First-principles data

## calcium iridium aluminum silicide Ca3IrAl3Si2, film, in (10-10) orientation,, about 12 Å thick (on the ordered crystal's own axes), with Mg for the outermost Ca
r²SCAN results
density of electronic states g(E) within roughly 0.2 eV on either side of the Fermi level: 0.450 states/eV per atom

## calcium titanium fluoride CaTiF6 [Fm-3m], (0 0 1) surface plane, 16.5 Å film
r²SCAN results
ionization potential: 9.88 eV

## V-Mo-Mn-Co compound VMoMn2Co12 [Imm2]
GGA-PBEsol results
remark: doubtful: two programs disagree under PBEsol
net spin moment: 0.16 μ_B/atom

## indium gallium phosphide InGa4P5 [R3m]
MACE-MPA-0+D3(BJ) (machine-learned potential) results
enthalpy of formation: -0.34 eV atom⁻¹

## In2Al2AsSb3 [P3m1], (11-20) surface, 11.0 Å film
EV93 results
electron affinity: 3.38 eV

## Hf5MoN6 [P-6m2]
optB88-vdW results
density of electronic states g(E) within roughly 0.4 eV on either side of the Fermi level: 0.396 states/eV per atom

## platinum gallium silicide PtGaSi [P4/nmm]
r²SCAN results
density of electronic states g(E) within roughly 0.2 eV on either side of the Fermi level: 0.348 states/eV per atom

## Al5P2AsSb2 (1 0 0) [Imm2], 8.2 Å film
GGA-PBEsol results
electron affinity: 4.29 eV

## Ag12Zn3Ga [P4/mmm], neutral Zn-on-Ag antisite (site 3 of 5), 32-atom cell, from the pure elements
r²SCAN results
E_f: 0.01 eV

## 2H-GaS, Bi_{S}, 1 in 16
r2SCAN+rVV10+SOC results
remark: doubtful: it includes the strain energy of another functional's geometry
substitutional energy: 3.00 eV

## β-CoAl, W_{Al}, 1 in 16
r²SCAN results
density of electronic states g(E) within roughly 0.4 eV on either side of the Fermi level: 0.419 states/eV per atom
spin polarization near EF: 50.61 %
net μ_spin per cell: 5.57 Bohr magnetons
maximum spin magnetic moment on a single atom: 0.551 Bohr magnetons

## indium gallium aluminum arsenide In2GaAl2As5 [C2], (1 0 0) surface plane, 18.5 Å film
SevenNet-0 (machine-learned potential) results
surface energy per unit area: 0.66 J/m^2

## CdHgZn2S4 [P-42m], neutral Hg vacancy, 32-atom cell
HSE results
remark: doubtful: a hybrid seldom loses a moment, so this one has probably kept a false state from its start
calculated largest spacing between adjacent energy levels near the Fermi level: 2.107 eV
calculated HOMO-LUMO gap: 0.000 eV
net μ_spin per cell: 0.000 Bohr magnetons
maximum spin magnetic moment on a single atom: 0.000 Bohr magnetons

## Mg3Pd, (11-20) film, about 12 Å thick
GGA-PBEsol results
workfunction: 3.87 eV

## niobium manganese phosphide NbMn4P2 [P42/mnm]
HSE results
remark: doubtful: it includes the strain energy of another functional's geometry
enthalpy of formation: 0.48 eV atom⁻¹

## La-Ru-Pd-Al compound LaRuPd2Al4 [R-3m]
r2SCAN+SOC results
density of electronic states g(E) within roughly 0.4 eV on either side of the Fermi level: 0.390 states/eV per atom